Calculated properties

Formula & Symmetry & System & Theory & Remark & Result \\
\hline
Ta2AlC & P6_3/mmc & diffusion of interstitial vanadium & PBEsol on r²SCAN geometries & not checked against measurements & migration energy in the (001) plane 0.88 eV; upper bound on the 3D migration barrier 5.57 eV; dissolution energy of V at the rate-limiting saddle point (reference: bulk vanadium) 3.45 eV \\
bare α-quartz SiO2(0001) with a siloxane-bridged termination & - & band of the symmetric C-H stretch of CH3 bonded to Si (3 modes per cell) at the reacting site after the step SiMe3(NMe2) → SiMe3* + NMe2*, cell area 1.4 nm² & rev-vdW-DF2 & the product may have lower forms & mean length of the bonds involved in the stretch 1.103 Å \\
NbSi2 & P6_222 & Rh atom occupying a Nb lattice site & DFT (r2SCAN) & - & QTAIM atomic charge q(Rh) -0.67 e; Rh magnetic moment 0 μB; defect relaxation volume -4.7 Å³; minimum Rh-Si distance 2.59 Å; minimum Rh-Nb distance 3.25 Å \\
V_O+H near the interface of the Hf0.5Zr0.5O2/SiO2/Si(001) stack & - & 0.1 Å into amorphous Hf0.5Zr0.5O2 from interface 2 = first SiO2/Hf0.5Zr0.5O2 boundary & hybrid DFT (HSE06) & one site in one model; the defect moves or rebonds away from this site; includes a wider rearrangement of the stack; a lower structure may be missing; not checked against measurements & energy required to remove H as a free atom with EF at the bottom of the Si conduction band 2.06 eV \\
AlCl3 on Al-terminated Al3Ta(110) with 8.6 F atoms per nm² preadsorbed & - & surface cell area 1.4 nm² & rev-vdW-DF2 & this method missed its lab check on clean surfaces; the surface itself rearranges; it binds differently on the clean surface & coverage-induced change in adsorption energy from the clean surface (positive if weaker) 0.99 eV \\
gaseous SiCl(NMe2)2 & - & name: chlorobis(dimethylamido)silicon & G0W0@ωB97X-D3(BJ)//ωB97X-D3(BJ) & not checked against measurements & vertical ionization energy from occupied level 1 (counted from the HOMO, degenerate levels as one) 7.6 eV; vertical ionization energy from occupied level 2 (counted from the HOMO, degenerate levels as one) 8.9 eV; vertical ionization energy from occupied level 3 (counted from the HOMO, degenerate levels as one) 9.2 eV; vertical ionization energy from occupied level 4 (counted from the HOMO, degenerate levels as one) 9.8 eV; vertical ionization energy from occupied level 5 (counted from the HOMO, degenerate levels as one) 11.5 eV; vertical ionization energy from occupied level 6 (counted from the HOMO, degenerate levels as one) 11.7 eV \\
surface reaction Ti(CH3)Cl3* + H* ⟶ TiCl3* + CH4* over Al-terminated Al3Ti(110) with 17.1 nm⁻² of preadsorbed H & - & surface cell area 1.4 nm² & RPBE//rev-vdW-DF2 & the layer rearranges into a higher form than its reference, and a lower one may exist; the search may have missed a lower arrangement of the layer; it binds differently on the clean surface & change in transition-state energy from the clean surface, with both energies relative to the gas 1.21 eV \\
amorphous gallium zinc oxide with an atomic Ga:Zn ratio of 1:5 & - & O atom (bonded to 1 Ga and 2 Zn; 3.50 Å from the defect) at an O vacancy (charge +2; the missing O was bonded to 1 Ga and 3 Zn; nearest metals Ga at 2.0 Å, Zn at 2.1 Å, Zn at 2.6 Å, Zn at 2.7 Å and Ga at 3.2 Å) & LAK on r²SCAN geometries & such values missed their lab check; a learned potential made the glass & ¹⁷O quadrupolar coupling constant C_Q 3.50 MHz \\
h-BN & P63/mmc & Be on B's site next to Be on B's site, at the measured lattice, charge +1, spin 3/2, about C1 symmetry, nucleus: N with 2 B at 1.45 Å and 1 Be at 1.66 Å, 2.68 Å from the atom with the most spin & hybrid DFT (HSE06) & - & p-orbital spin population in the atom's PAW sphere 0.334 electrons \\
reaction Ni(iPr-amd)2* → Ni(iPr-amd)* + iPr-amd* on Al/Ni-terminated NiAl(110) precovered with 4.9 C2H5 per nm² & - & 1.64 nm² cell, iPr-amd: N,N'-diisopropylacetamidinate & harmonic transition-state theory on optB88-vdW//rev-vdW-DF2 & the same calculation in rev-vdW-DF2 missed its lab check on clean surfaces' barriers; the barrier may be too high, as the path starts above the reactants' lowest state; may be too fast, as any rise to the separated fragments isn't counted & log10 of the forward rate coefficient in s⁻¹ at 200 °C -19.5; log10 of the forward rate coefficient in s⁻¹ at 300 °C -13.8; log10 of the forward rate coefficient in s⁻¹ at 400 °C -9.9; log10 of the reactive uptake coefficient at 300 °C, excluding site blocking by the layer -21.7 \\
reaction HCl* → Cl* + H* on Ru/Si-terminated CsCl-type RuSi(110) precovered with 8.2 Cl per nm² & - & surface cell area 0.97 nm² & harmonic transition-state theory on rev-vdW-DF2 & this method missed its lab check on clean surfaces' barriers; the surface itself rearranges; the layer has a lower arrangement that the search missed; the layer rearranges into a higher form than its reference, and a lower one may exist; the search may have missed a lower arrangement of the layer & log10 of the forward rate coefficient in s⁻¹ at 200 °C 6.0; log10 of the forward rate coefficient in s⁻¹ at 300 °C 6.9; log10 of the forward rate coefficient in s⁻¹ at 400 °C 7.6 \\
single Li atom on free-standing graphene with a single C vacancy (biaxial tension, 2%) & - & - & HSE06+rVV10 on r²SCAN+rVV10 geometries & the same calculation in r2SCAN+rVV10 missed its lab check & most favorable site energy, adatom on the perfect sheet as reference -1.65 eV; ETS for penetration vs. adatom on the pristine sheet 0.70 eV \\